DFT results

crystal; system; theory; remark; defect level (+2/0) above E_V of a-ZrO2 [eV]
an O vacancy near the interface of amorphous ZrO2 on amorphous Al2O3; 1.1 Å into the amorphous Al2O3 from interface 2, at a site bonded to 2 Al + 1 Zr; HISS; "one site in one model; a lower structure may be missing; the same calculation in HSE06 missed its lab check"; 4.59